| Compound | Symmetry | Theory | Calculated electronic band gap [eV] |
|---|---|---|---|
| CaMg2Cl6 | R-3 | DD-RSH-CAM | 8.87 |